Computed values

When wurtzite GaN co-doped with Li (4.17% of cation sites) and Ti (8.33% of cation sites) (0 GPa, one Ga₄₂Ti₄Li₂N₄₈ quasirandom supercell, spatially uniform +P to −P switching through P6_3/mmc) is calculated with HSE06 on r2SCAN+rVV10 geometries (remark: not checked against measurements), the switching barrier is 379.4 meV per formula unit. We ran r2SCAN on HSE06 geometries on the Ti_Zr–Oᵢ center in monoclinic zirconia [P2₁/c, no. 14] (charge +1, spin 1/2, about C1 symmetry, nucleus: Zr with 8 O at 2.10 to 2.37 Å, 2.2 Å from the atom with the most spin) (remark: the isotropic part lacks core polarization; in a test radical the isotropic part was over 25% off the all-electron value) and found that its axial ⁹¹Zr hyperfine coupling b (A∥ = a + 2b) is -0.28 MHz. When Si2H6 adsorbed on Ru/Si-terminated CsCl-type RuSi(110) precovered with 14.4 Si per nm² (0.97 nm² cell) is calculated with rev-vdW-DF2, the Si-H bond length within the adsorbate is 1.50 Å and the Si-Si bond length within the adsorbate is 2.35 Å. When an O atom (bonded to 1 In and 2 Ga; 2.71 Å from the defect) at an O vacancy holding one H (charge -1; as H on metal; the missing O was bonded to 1 In and 2 Ga; nearest metals Ga at 1.6 Å, Ga at 1.6 Å, In at 2.3 Å, In at 3.4 Å and Ga at 3.6 Å) in amorphous In-Ga oxide (In:Ga = 1:1) is calculated with LAK on r2SCAN geometries (remark: such values missed their lab check; a learned potential made the glass; metals trap two of the electrons, and in HSE06 such forms are almost never as stable as charge +1), the quadrupole coupling C_Q of ¹⁷O is 3.65 MHz. When [Mo(C₃H₂O₄)(H₂O)₄]⁺ in aqueous solution (octahedral, quartet, ligand bound by 2 carboxyl O; ligand, in any protonation state: malonate) is calculated with ωB97M-V/SMD//B3LYP-D4 with 12 explicit outer waters, the total intrinsic atomic orbital charge on the outer waters is 0.48 e. When a Si atom (bonded to 3 Si at 2.36 to 2.39 Å and 1 Ge at 2.48 Å; 3.7 Å from the defect's centre; 7.4 Å into the Si0.75Ge0.25 from the Si0.75Ge0.25/SiO2 interface at the channel's upper face) at a Si vacancy (charge -1; spin moment 1 μB; 7.3 Å into the Si0.75Ge0.25 from the Si0.75Ge0.25/SiO2 interface at the channel's upper face) in a stack of HfO2/SiO2 on Si0.75Ge0.25(001) strained to Si is calculated with PBEsol ΔSCF on HSE06 geometries (remark: atoms' shifts narrowly missed their lab check; one small model of the interface; the alloy is an ordered stand-in; the mean of any spin-split line; the frozen core made Si's shifts 12% too large in test molecules), the core-level Si 2p binding-energy shift (relative to the mean line inside the Si0.75Ge0.25 without the defect) is -0.34 eV. When a C atom (in C14H17Ru; bonded to H, 2 C and Ru; one of 5 alike) of the adsorbed product of the step Ru(EtCp)2 → C14H17Ru* + H* (Ru(EtCp)2 dissociates at a C-H bond of an ethyl's CH3) on clean Ru(0001) (at a coverage of 0.99/nm²) is calculated with r2SCAN ΔSCF on r2SCAN+rVV10 geometries (remark: not checked against measurements; the product may have lower forms; the hole is probably overscreened in this small cell; a charge-transfer final state, so the main line may lie higher), the core-level C 1s binding-energy shift (relative to C bonded to H, 2 C and Ru in gaseous Ru(EtCp)2, the lower in binding energy of 2 such, after adding the adsorbate-free surface's work function) is 0.67 eV, the initial-state part of the C 1s shift (relative to C bonded to H, 2 C and Ru in gaseous Ru(EtCp)2, the lower in binding energy of 2 such, after adding the adsorbate-free surface's work function) is 2.24 eV and the final-state (screening) part of the C 1s shift (relative to C bonded to H, 2 C and Ru in gaseous Ru(EtCp)2, the lower in binding energy of 2 such, after adding the adsorbate-free surface's work function) is -1.57 eV. When a Zn atom (bonded to 5 O at 1.92 to 2.34 Å) in amorphous InZnO_x (In/Zn = 2/1) (quenched, defect-free, sample ID 4) is calculated with HSE06 on r2SCAN geometries (remark: such values missed their lab check; a learned potential made the glass), the quadrupole coupling C_Q of ⁶⁷Zn is -19.4 MHz. When the reaction Zr(CH3)2Cp2* → Zr(cyclo[CCHCHCHCH])(CH3)2(Cp)* + H* on Si-terminated ZrSi2(021) (axes c < a < b) is calculated with harmonic transition-state theory on RPBE//rev-vdW-DF2 (remark: a lower path, on which other bonds change too, may exist), the log10 of the forward rate constant in s⁻¹ (200 °C) is -5.6, the log10 of the forward rate constant in s⁻¹ (300 °C) is -2.6, the log10 of the forward rate constant in s⁻¹ (400 °C) is -0.5, the log10 of the backward rate constant in s⁻¹ (300 °C, per site at unit coverages) is -3.6 and the log10 of the reaction probability per collision from the gas (300 °C) is -22.5. When Mn_Hf in HZO [Pc, no. 7] (polar orthorhombic phase, Hf and Zr in alternate (001) planes, charge -1, spin 2, about C1 symmetry, nucleus: O with 1 Mn at 1.97 Å, 1 Hf at 2.07 Å and 1 Zr at 2.20 Å, 1.97 Å from the atom with the most spin) is calculated with HSE06, the isotropic ¹⁷O hyperfine coupling a is 0.23 MHz, the axial ¹⁷O hyperfine coupling b (A∥ = a + 2b) is 2.01 MHz, the net spin on the atom (in its Voronoi cell) is -0.011 electrons, the net s spin on the atom (in its PAW sphere) is -0.001 electrons and the net p spin on the atom (in its PAW sphere) is -0.025 electrons. When the reaction Si(OCH3)4* + 4 H* (on O) → Si vacancy holding 4 H + Si(OCH3)4(g) at a top Si atom (originally bonded to 4 O) on a-SiO₂ with free OH at 1.4 per nm² (1.45 nm² supercell) is calculated with HSE06-D3(BJ)//r2SCAN+rVV10 (remark: not checked against measurements; a state may be metastable; another Si also takes a fifth neighbour, which the equation doesn't show; one patch of a glass that a learned potential made; the site is in a strained three-membered ring; the surface is metastable, as it has a lower form), the desorption energy of the etch product is 1.78 eV. We ran ωB97X-D3(BJ) on gas-phase ligand exchange between Hf(CH₃O)₄ and SiH₂Cl₂ to form Hf(CH₃O)₃Cl and SiH₂ClOCH₃ and found that its transition-state entropy at 298 K and 1 bar (relative to the separated reactants, singlet path, step 2 of 2) is -187.8 J/(mol K) and its zero-point contribution to the transition-state enthalpy (relative to the separated reactants, singlet path, step 2 of 2) is 8.6 kJ/mol.